Computed values

r2SCAN meta-GGA predicts that W on Mo's site in MoC [P-6m2] (rich limits set by the pure elements or spontaneous vacancies, ignoring other compounds) (remark: not checked against measurements) has a dissolution energy of W from bulk W (Mo-rich) of -0.03 eV and a dissolution energy of W from bulk W (C-rich) of -0.45 eV.
RPBE on r2SCAN geometries predicts that the Ti_V defect in V2N (divanadium nitride) [P-31m] (remark: not checked against measurements) has a solution energy of Ti relative to bulk Ti and bulk V of -0.52 eV.
optB86b-vdW on r2SCAN geometries gives the Ir_C defect in NbC (niobium carbide) [Fm-3m] (Δμi ≤ 0 and vacancy E_f ≥ 0 as the only bounds on the rich limits, no limits from other compounds) (remark: not checked against measurements) a dissolution energy of Ir from bulk Ir (Nb-rich) of 4.16 eV and a dissolution energy of Ir from bulk Ir (C-rich) of 4.29 eV.
optB86b-vdW on r2SCAN geometries gives the Al_Si defect in Pd2Si (palladium silicide) [P-62m] (lowest-energy inequivalent site, rich limits bounded by the elemental phases or spontaneous vacancy formation, competing compounds not considered) (remark: not checked against measurements) a dissolution energy of Al from bulk Al (Pd-rich) of -2.47 eV and a dissolution energy of Al from bulk Al (Si-rich) of -0.45 eV.
optB86b-vdW on r2SCAN geometries gives Cr on Ta's site in Ta2C [P-3m1] (remark: not checked against measurements) a solution energy of Cr relative to bulk Cr and bulk Ta of 1.45 eV.
PBE0-D3(BJ) on r2SCAN+rVV10 geometries predicts that one Kr atom in organosilicate glass (SiCOH) with one methyl group to each Si (modelled as Si22C22O33H66) (at one cell's lowest site, centred 2.41 Å from the nearest atom of the undisturbed glass, closest contact Kr to H 2.82 Å) (remark: not checked against measurements; the glass is a bond-switching model) has an incorporation energy relative to the isolated gas species (negative if bound) of -0.15 eV.
r2SCAN+rVV10 on r2SCAN geometries predicts that an additional Mn atom in organosilicate glass (SiCOH) with a 25% fraction of CH2 bridging groups (charge state q = +2, electron chemical potential at midgap, average over the cells' most stable sites) (remark: not checked against measurements; the glass is a bond-switching model) has a solution energy with respect to elemental bulk Mn of 3.12 eV and a solution energy relative to a free Mn atom of -0.34 eV.
optB86b-vdW on r2SCAN geometries predicts that the Ga_Ti defect in Ti2N (dititanium nitride) [P42/mnm] (remark: not checked against measurements) has a solution energy of Ga relative to bulk Ga and bulk Ti of 3.10 eV.
r2SCAN+rVV10 predicts that one Ar atom in a-SiO_x with x = 1.5 (simulation cell: Si44O66) (site of lowest insertion energy in one supercell, nearest atom of the unperturbed glass 3.1 Å from its center, tightest contact Ar–O 3.13 Å) (remark: not checked against measurements; the glass is a bond-switching model) has an incorporation energy relative to the isolated gas species (negative if bound) of -0.26 eV and a ZPE correction to the solution energy of 0.01 eV.
r2SCAN meta-GGA predicts that the Cr_i defect in TaN (tantalum nitride) [P-62m] (remark: not checked against measurements; may not be converged with the cell's size) has a Cr defect formation energy (reference: elemental bulk Cr) of 8.01 eV.
PBEsol on r2SCAN geometries predicts that an extra Mo atom in amorphous SrTiO3 (charge +6, Fermi level at mid-gap, mean over cells' lowest sites) (remark: not checked against measurements; a learned potential made the glass; this method may prefer other sites) has a solution energy with respect to elemental bulk Mo of 0.21 eV and a solution energy relative to a free Mo atom of -6.90 eV.
RPBE on r2SCAN geometries predicts that the Be_Zr defect in ZrN (zirconium nitride) [Fm-3m] (remark: not checked against measurements) has a solution energy of Be relative to bulk Be and bulk Zr of 2.74 eV.
PBEsol on r2SCAN geometries predicts that the Rh_Nb defect in NbAl3 (niobium trialuminide) [I4/mmm] (Δμi ≤ 0 and vacancy E_f ≥ 0 as the only bounds on the rich limits, no limits from other compounds) (remark: not checked against measurements) has a dissolution energy of Rh from bulk Rh (Nb-rich) of 0.14 eV and a dissolution energy of Rh from bulk Rh (Al-rich) of -1.56 eV.
optB86b-vdW on r2SCAN geometries gives the Os_Nb defect in Nb2N (diniobium nitride) [P-31m] (remark: not checked against measurements) a solution energy of Os relative to bulk Os and bulk Nb of 2.59 eV.
r2SCAN meta-GGA predicts that the Hf_Ru defect in RuSi (ruthenium monosilicide) [Pm-3m] (Δμi ≤ 0 and vacancy E_f ≥ 0 as the only bounds on the rich limits, no limits from other compounds) (remark: not checked against measurements; may not be converged with the cell's size) has a dissolution energy of Hf from bulk Hf (Ru-rich) of 1.60 eV and a dissolution energy of Hf from bulk Hf (Si-rich) of 1.33 eV.
RPBE on r2SCAN geometries predicts that Y on Ru's site in RuAl [Pm-3m] (remark: not checked against measurements) has a solution energy of Y relative to bulk Y and bulk Ru of 1.49 eV.